Simulation summary

When the band of the symmetric Mo-O stretch of O bonded to Mo and Y (one mode per cell) at the reacting site after the step O-H* + MoO2Cl2 → O-MoO2Cl* + HCl on hydroxylated bixbyite Y2O3(111), with 3.1 bridging OH per nm² (1.9 nm² cell) is calculated with GGA-PBEsol (remark: not checked against measurements; the product may have lower forms; rough, from few k-points), the IR intensity per cell summed over both in-plane directions is 21 km/mol. When a surface Hf atom (bonded to 6 O, and to F of the adsorbate; 1.2 Å below the adsorbate-free surface's top heavy atom) beside reacted MoF6 (split into F4Mo (on Hf and O) and 2 × F (on Hf)) on clean (001)-oriented monoclinic HfO2 surface (adsorbed at an areal density of 0.95/nm²) is calculated with r2SCAN+rVV10 (remark: the surface is metastable, as it has a lower form; other products may be lower), the minimum Hf–O bond length is 1.99 angstrom, the length of the longest hafnium–oxygen bond is 2.38 angstrom and the Hf–F(ads) bond length is 2.24 angstrom. When the gas-phase reaction MgCp2(NCMe) → MgCp2 + MeCN (NCMe: acetonitrile) is calculated with ωB97M-V//PBE0-D3(BJ) (remark: not checked against measurements), the reaction free energy at 298 K and 1 bar is -15 kJ mol⁻¹. We ran rev-vdW-DF2 on the band of the rock of CH3 bonded to C (the 3rd highest in wavenumber of 3 such; 4 modes per cell) at the reacting site after the step ZnEt2 → ZnEt* + Et* on pristine Ir(111) slab (computational cell 1.0 nm² in area) (remark: such values missed their lab check in r2SCAN+rVV10; the product may have lower forms) and found that its harmonic band position averaged over modes with intensities as weights is 916 cm-1. When the etch reaction HfF4(s) + 3 Htfac(g) → HfF(tfac)3(g) + 3 HF(g) (tfac = trifluoroacetylacetonate) of HfF4 (bulk) (space group C2/c) is calculated with RPBE//r2SCAN+rVV10 (remark: only r2SCAN+rVV10 has a lab check's verdict), the overall energy of reaction per atom etched is 1.41 eV. When a calcium-for-titanium substitution in TiSi2 (space group Cmcm) is calculated with RPBE on r2SCAN geometries (remark: not checked against measurements), the heat of solution of calcium (references: bulk Ca and bulk Ti) is 2.41 eV. We ran r²SCAN on an O atom (bonded to 2 Ga and 1 Zn; 2.85 Å from the defect) at an O vacancy holding one H (charge +1; as H on metal; the missing O was bonded to 3 Ga; nearest metals Ga at 1.8 Å, Ga at 1.9 Å, Ga at 2.8 Å, Ga at 3.5 Å and Ga at 3.7 Å) in gallium zinc oxide (amorphous, 2 Ga per 1 Zn) (remark: not checked against measurements; a learned potential made the glass; includes a lasting rearrangement of the glass; without the cell's charged background, about 0.2 eV higher per unit of positive charge; with the core hole its sign may differ) and found that its initial-state O 1s binding energy relative to the average for oxygen in the defect-free film is 0.30 eV and its initial-state O 1s core-level binding energy shift relative to the same atom in the defect-free structure is 0.09 eV. When one B atom on free-standing monolayer 1H-MoS2 with O in place of one S of the upper face is calculated with RPBE-D3(0) on r2SCAN+rVV10 geometries (remark: barely checked against measurements; a lower state that displaces an atom of the sheet isn't counted), the atomic binding energy at the strongest binding site (free-atom reference, exothermic positive) is 2.98 eV and the deepest-site energy referenced to an adatom on the defect-free sheet is -0.23 eV. We ran r²SCAN on a rhenium-for-silicon substitution in Pd2Si (space group P-62m) (lowest-energy inequivalent site, rich limits bounded by the elemental phases or spontaneous vacancy formation, competing compounds not considered) (remark: not checked against measurements) and found that its dissolution energy of Re from bulk Re (Pd-rich) is 2.23 eV and its dissolution energy of Re from bulk Re (Si-rich) is 4.30 eV. When the insertion reaction SiHCl3 + GeH2 → GeH3SiCl3 in the gas phase is calculated with ωB97X-D3(BJ), the S(TS) − S(separated reactants) at 298 K and 1 bar on the singlet spin surface is -152.8 J/(mol K) and the change in zero-point energy on going from the free reactants to the singlet transition state is 5.4 kJ mol⁻¹. When one HF molecule in GeO2 in non-crystalline form (guest stationary in the most stable position of one cell, its centre 2.4 Å from the nearest atom of the empty glass, nearest guest–host pair H–O at 1.45 Å) is calculated with r2SCAN+rVV10 (remark: a learned potential made the glass), the harmonic vibrational frequency of the guest's highest mode with the glass atoms frozen is 2600 cm-1, the guest harm. vib. freq. (2nd highest, glass fixed) is 990 cm-1, the 3rd largest harmonic wavenumber of the guest species with the host immobilized is 960 cm-1, the 4th highest harmonic eigenfrequency of the guest with the glass immobilised is 340 cm-1, the 5th highest harmonic eigenfrequency of the guest with the glass immobilised is 220 cm-1 and the 6th highest harmonic eigenfrequency of the guest with the glass immobilised is 150 cm-1. We ran ωB97X-D3(BJ) on the reactant complex of the gas-phase protolysis Ir(CH2CHCHCH2)Cp + HCl → Ir(CH2CHCHCH2)Cl + CpH (S = 0) and found that its r_Ir–C (bond cleaved in the reaction) is 2.20 angstrom, its Mayer bond order (MBO) of the Ir–C bond cleaved during the reaction is 2.13, its r_H–Cl (bond cleaved in the reaction) is 1.32 angstrom, its Mayer bond order (MBO) of the H–Cl bond cleaved during the reaction is 0.86, its distance between the Ir and Cl atoms that become bonded in the reaction is 3.69 angstrom and its iridium-chlorine bond order from Mayer analysis for the bond that the reaction forms is 0.04. We ran optB86b-vdW on r2SCAN geometries on a cadmium-for-silicon substitution in NiSi (space group Pnma) (Δμi ≤ 0 and vacancy E_f ≥ 0 as the only bounds on the rich limits, no limits from other compounds) (remark: not checked against measurements) and found that its dissolution energy of Cd from bulk Cd (Ni-rich) is 0.47 eV and its dissolution energy of Cd from bulk Cd (Si-rich) is 1.45 eV. We ran RPBE on r2SCAN geometries on platinum interstitial migration in TiB2 (space group P6/mmm) (remark: not checked against measurements; may not be converged with the cell's size) and found that its formation energy of the highest transition state for Pt migration, referenced to bulk Pt is 11.58 eV. When an In atom (bonded to 6 O at 2.04 to 2.38 Å) in amorphous In-Ga oxide (In:Ga = 2:1) (defect-free, quenched sample 8) is calculated with HSE06 on r2SCAN geometries (remark: such values missed their lab check, which had only other elements; a learned potential made the glass; the sign means little, as η is near 1), the C_Q(¹¹⁵In) is -237 MHz. We ran HSE on a complex of a nitrogen-for-oxygen substitution and a silicon-for-lanthanum substitution in hexagonal La2O3 (charge -1, spin 1/2, on the O site with 4 La at a mean 2.39 Å, about C1 symmetry, nucleus: La with 7 O at 2.40 to 2.91 Å, 3.81 Å from the atom with the most spin) (remark: this charge is never the stable one; the cell is far too small for this state; the isotropic part lacks core polarization) and found that its isotropic HFCC for lanthanum-139 is 32.8 MHz and its anisotropic HF constant b of ¹³⁹La (defined by A∥ = a + 2b) is 10.4 MHz. We ran r²SCAN on a tantalum interstitial defect in beta-Si3N4 (spin magnetic moments of 2 and 1 μB in charge states +1 and 0, respectively) (remark: such barriers missed their lab check, and real ones can be far lower) and found that its classical thermal barrier for electron capture from the 1D configuration-coordinate model, starting charge state +1 is 0.99 eV, its non-radiative electron-capture barrier by Marcus theory, starting from charge state +1 is 0.71 eV and its ΔEb for h⁺ capture (Marcus), initial charge state 0 is 2.30 eV. We ran r²SCAN on an O atom (bonded to 4 Zn; 3.62 Å from the defect) at interstitial H (charge -1; as H on metal; nearest metals Ga at 1.7 Å, Zn at 1.7 Å, Ga at 2.6 Å, Zn at 2.9 Å and Zn at 3.3 Å) in amorphous Ga-Zn oxide (Ga:Zn = 1:2) (remark: not checked against measurements; a learned potential made the glass; usually not the lowest form at this charge; without the cell's charged background, about 0.2 eV higher per unit of positive charge; with the core hole its sign may differ) and found that its initial-state O 1s binding energy relative to the average for oxygen in the defect-free film is -0.29 eV and its initial-state O 1s core-level binding energy shift relative to the same atom in the defect-free structure is 0.14 eV. We ran r2SCAN on HSE06 geometries on a complex of substitutional sulfur and substitutional tellurium in diamond cubic Si (charge +1, spin 1/2, about Cs symmetry, nucleus: Si with 4 Si at 2.35 to 2.36 Å, 3.85 Å from the atom with the most spin, mean of 2 alike) (remark: probably depends on the cell's size; sensitive to the k-mesh; the isotropic part lacks core polarization) and found that its isotropic hyperfine interaction with the ²⁹Si nucleus is -18.3 MHz and its anisotropic HF interaction constant b for ²⁹Si (defined by A∥ = a + 2b) is -0.69 MHz. We ran r2SCAN+rVV10 on one Kr atom in Al3O3N in non-crystalline form (at one cell's bottleneck, in a ring of 6 Al, 3 N and 3 O atoms, centred 1.59 Å from the nearest atom of the undisturbed glass, closest contact Kr to Al 2.43 Å, at the transition state) (remark: a learned potential made the glass; bonds of the glass change; one of the path's saddles is unconfirmed, so the barrier may be too low; a lower path may be missing) and found that its harmonic vibrational frequency of the guest's highest mode with the glass atoms frozen is 230 cm-1 and its guest harm. vib. freq. (2nd highest, glass fixed) is 190 cm-1. When an O atom (neighbours Ga at 1.80 Å (which has 4 O), Ga at 1.83 Å (4 O), In at 2.22 Å (4 O); 3.0 Å from the defect) at an O vacancy (charge 0; the missing O was bonded to 1 In and 3 Ga; nearest metals In at 1.8 Å, Ga at 1.9 Å, Ga at 2.3 Å, Ga at 2.3 Å and Ga at 3.2 Å) in indium gallium oxide (amorphous, 1 In per 2 Ga) (broadened by 1 eV, energy scale aligned to the experimental peak of ZnO) is calculated with LAK with a full core hole on r2SCAN geometries (remark: not checked against measurements; a learned potential made the glass), the O K-edge σ_abs at peak 1 of 4 is 0.83 Mb, the σ_abs at O K-edge peak 2 of 4 is 0.98 Mb, the photoabsorption cross-section σ at the 3rd of 4 O K-edge peaks is 0.51 Mb and the photoabsorption cross-section σ at O K-edge peak 4 of 4 is 0.42 Mb. We ran harmonic transition-state theory on optB88-vdW//rev-vdW-DF2 on *H2O → *OH + *H on Rh(211) predosed with chlorine to 5.6 atoms nm⁻² (slab area 1.07 × 10⁻¹⁴ cm² per cell) (remark: the same calculation in rev-vdW-DF2 missed its lab check on clean surfaces' barriers) and found that its log10(kf/s⁻¹) at 200 °C is 2.6, its log10(kf/s⁻¹) at 300 °C is 4.4, its log10(kf/s⁻¹) at 400 °C is 5.6, its log10 kb (s⁻¹ per site, unit coverages) at 300 °C is 7.8 and its log10 of the reactive sticking coefficient at 300 °C, neglecting site blocking by the layer is -5.4. When a dangling bond on a Ga atom bonded to three N, with H added, near the interface of Al2SiO5 on GaN(0001) (distance from interface 1 0.8 Å, within GaN, (0001) Ga-face in contact with Al2SiO5) is calculated with r²SCAN (remark: one site in one model; a lower structure may be missing; not checked against measurements), the final-minus-initial energy of the passivation reaction, exchanging atoms with molecular H2, at EF = Ev + Eg/2 of GaN is 0.23 eV. We ran r2SCAN on r2SCAN+rVV10 geometries on one Ar atom in MgSiO3 in non-crystalline form (remark: not checked against measurements; a learned potential made the glass; in some cells a lower path may be missing, or one of the path's saddles is unconfirmed, so the barrier may be too low) and found that its energy barrier for permeation from the gas phase to the highest saddle point on the most favourable path through the glass, median across 5 simulation cells is 3.67 eV and its median percolation barrier for diffusion through 5 glass cells, each measured from its deepest site is 2.80 eV.